{"compound": "hexagonal niobium disilicide", "space_group": "P6_222", "system": "Ni_i migration", "method": "RPBE on r2SCAN geometries", "remark": "not checked against measurements", "migration energy along [100] [eV]": 2.02, "barrier to long-range 3D migration [eV]": 2.28, "highest saddle-point energy along the Ni diffusion path relative to bulk Ni [eV]": 2.98}
{"compound": "GeS2 (amorphous)", "system": "one HCl molecule, at one cell's bottleneck, in a ring of 12 Ge and 12 S atoms, centred 2.68 Å from the nearest atom of the undisturbed glass, closest contact H to S 2.26 Å", "method": "PBE0-D3(BJ) on r2SCAN+rVV10 geometries", "remark": "not checked against measurements; a learned potential made the glass; for the intact gas, which may also react with the glass; the top is approximate, as no saddle converged", "ETS − E_gas for permeation (TS: highest point of the easiest path through the glass, gas: free-gas reference state) [eV]": 0.04, "energy barrier for diffusion along the easiest path through the glass (highest point minus lowest-energy site) [eV]": 0.50}
{"compound": "reaction ScCp2Cl* → Sc(cyclo[CCHCHCHCH])CpCl* + H* on Al/Sc-terminated Al3Sc(111) precovered with 6.9 Cl per nm²", "system": "slab cell with a surface area of 2.03 nm²", "method": "optB88-vdW//rev-vdW-DF2", "remark": "the same calculation in rev-vdW-DF2 missed its lab check on clean surfaces' barriers", "ΔΔE_TS (covered − clean, each vs. gas phase) [eV]": 0.72}
{"compound": "diamond-cubic germanium", "space_group": "Fd-3m", "system": "substitutional sulfur next to substitutional tin (S_Ge–Sn_Ge), net spin moment: 1 μB for charge +1, 0 μB for charge 0", "method": "HISS", "remark": "it has rearranged away from the named sites; one vibration describes it poorly; such values missed their lab check", "electron–phonon coupling strength (Huang–Rhys factor) in charge state +1, from the geometry of charge state 0": 43, "ħΩ (charge +1, +1/0 configuration coordinate) [meV]": 14, "electron–phonon coupling strength (Huang–Rhys factor) in charge state 0, from the geometry of charge state +1": 16, "ħΩ (charge 0, +1/0 configuration coordinate) [meV]": 15}
{"compound": "clean (10-10) facet of GaN", "system": "etch step ClF3(g) → ClF (on 1 N) + 2 F (each on 1 Ga) (ClF3 breaking its Cl-F bond), A_cell = 0.99 nm²", "method": "r2SCAN+rVV10", "calculated electronic gap of the starting thin slab model, counting surface states [eV]": 1.92}
{"compound": "reaction Ni(iPr-dad)2* → Ni(iPr-dad)* + iPr-dad* on Ni/Si-terminated NiSi(111) precovered with 1.3 N(CH3)2 per nm²", "system": "1.54 nm² cell, iPr-dad: 1,4-diisopropyl-1,4-diazabutadiene", "method": "optB88-vdW//rev-vdW-DF2", "remark": "the same calculation in rev-vdW-DF2 missed its lab check on clean surfaces' barriers; the barrier may be too high, as the path starts above the reactants' lowest state; DFT didn't follow the whole path", "reaction barrier measured from the adsorbed reactant [eV]": 0.78}
{"compound": "amorphous SiO2 with 4.1 F per nm²", "system": "etch step (*O)SiF3 + CF3(g) → *O• + SiF3(CF3)(g) (CF3• breaking the last Si-O back bond, from the Si side; once the site has reacted with 1 HF), at a site where one Si atom starts bonded to F at 1.56, F at 1.56, F at 1.57, O at 1.60 Å, 1.45 nm² cell", "method": "rev-vdW-DF2//r2SCAN+rVV10", "remark": "not checked against measurements; one patch of a glass that a learned potential made; one site of one small amorphous model; the surface is metastable, as it has a lower form", "pre-reaction adsorption energy, negative for a bound state [eV]": -0.27, "reaction energy at infinite separation of both reactants and products [eV]": 2.41, "energy of the adsorbed products relative to the separated reactants, before desorption [eV]": 2.24, "product desorption energy [eV]": 0.17}
{"compound": "wurtzite aluminum nitride", "system": "substitutional calcium on the aluminum site next to substitutional zinc on the aluminum site (Ca_Al–Zn_Al), charge -1, spin 1/2, about Cs symmetry, nucleus: Al with 4 N at 1.87 to 1.90 Å, 4.5 Å from the atom with the most spin, mean of 2 alike", "method": "r2SCAN on HSE06 geometries", "remark": "rough, as it's sensitive to the k-mesh; the isotropic part lacks core polarization", "²⁷Al isotropic hyperfine coupling constant [MHz]": 2.29, "²⁷Al anisotropic hyperfine constant b (A∥ = a + 2b) [MHz]": 1.26}
{"compound": "regular Hf-O bond near the interface of an orthorhombic Hf0.5Zr0.5O2(100) film on amorphous SiO2", "system": "0.2 Å into the orthorhombic Hf0.5Zr0.5O2 from interface 1, total charge 0, reaction: among the atoms of Hf-O + HF, a step that breaks Zr-O, Hf-O, Hf-O, Hf-O, Si-O and F-H and forms Zr-O, Hf-O, Hf-O, Si-F and O-H", "method": "DFT-HSE06", "remark": "one path at one site in one model; an end point may not be fully relaxed; not checked against measurements", "EIS − E(site⁰) − E(HF, gas) [eV]": -0.28}
{"compound": "a-ZrO2 on a-Al2O3", "system": "O atom (bonded to 3 Zr at 2.02 to 2.28 Å; 4.1 Å from the defect's centre; 5.0 Å into the amorphous ZrO2 from the other interface) at interstitial H (charge -1; 5.2 Å into the amorphous ZrO2 from the interface) in a stack", "method": "PBEsol ΔSCF on HSE06 geometries", "remark": "atoms' shifts narrowly missed their lab check; one small model of the interface; includes a wider rearrangement of the stack", "O 1s chemical shift from the average binding energy in the bulk-like region of the amorphous ZrO2 in the absence of the defect [eV]": -0.22, "initial-state component of the O 1s binding-energy shift, referenced to the average peak position inside the pristine a-ZrO2 [eV]": -0.20, "final-state contribution to the O 1s core-level shift relative to the mean line inside defect-free amorphous ZrO2 [eV]": -0.02}
{"compound": "single Pt atom adsorbed on a pseudomorphic Ru single layer on Pt(111)", "method": "RPBE", "remark": "the same calculation in r2SCAN+rVV10 missed its lab check on metal adatoms; the added element's arrangement is assumed", "atomic adsorption energy with respect to the isolated atom (negative means binding) [eV]": -5.384}
{"compound": "hexagonal lanthana", "system": "substitutional aluminum on the lanthanum site next to substitutional nitrogen on the oxygen site (Al_La–N_O), charge +4, at a 4-fold site of O, C1 symmetry, local vibrational mode: the 2nd highest of 6, an asymmetric O-N-O stretch", "method": "DFT-r2SCAN", "proportion of the vibrational mode's kinetic energy localised on the nitrogen of the defect": 0.62, "normalized kinetic energy distribution (KED) weight in the mode for a neighboring O atom 1.37 Å away from the defect's N": 0.21, "normalized kinetic energy distribution (KED) weight in the mode for a neighboring O atom 1.34 Å away from the defect's N": 0.15, "angle of the mode eigenvector to the crystallographic c axis at the defect's nitrogen atom [deg]": 47}
{"compound": "intermediate complex in the ligand exchange MoI4 + BCl3 → MoClI3 + BCl2I in the gas phase", "system": "multiplicity = 3, bonds present: both old and new", "method": "ωB97X-D3(BJ)", "B–I distance (bond formed in the reaction) [angstrom]": 2.42, "boron-iodine bond order from Mayer analysis for the bond that the reaction forms": 0.62}
{"compound": "rhombohedral YOF", "space_group": "R-3m", "system": "Au on Y's site", "method": "DD-RSH-CAM", "remark": "this charge state isn't settled", "nearest-neighbour Au–O distance, charge state +4 [angstrom]": 1.92, "Δr(Au) from the lattice site, q = +4 [angstrom]": 0.14, "nearest-neighbour Au–O distance, charge state +3 [angstrom]": 1.92, "Δr(Au) from the lattice site, q = +3 [angstrom]": 0.16, "nearest-neighbour Au–O distance, charge state +2 [angstrom]": 1.90, "Δr(Au) from the lattice site, q = +2 [angstrom]": 0.82}
{"compound": "O/Cu(111) at a coverage of 4.6 atoms/nm²", "system": "recoil ejection of Cu from the surface, 0 K, 0.66 nm² cell, one trajectory: Cu kicked outward along the normal with 6.947 eV, 9 Cu-Cu and 1 Cu-O bonds to the surface, 1.10 Å below the topmost atom", "method": "r2SCAN molecular dynamics", "atomic-sphere magnetic moment of the Cu at t = 104.3 fs [Bohr magnetons]": 0.00, "atomic-sphere magnetic moment of the Cu at t = 134.3 fs [Bohr magnetons]": 0.00}
{"compound": "transition state of the gas-phase protolysis Ru(CH2CHCH2)2(cod) + HCl → Ru(CH2CHCH2)(cod)Cl + CH3CHCH2", "system": "singlet path, step 2 of 2; cod: 1,5-cyclooctadiene", "method": "ωB97X-D3(BJ)", "H–C distance (bond formed in the reaction) [angstrom]": 1.12, "hydrogen-carbon bond order from Mayer analysis for the bond that the reaction forms": 0.83}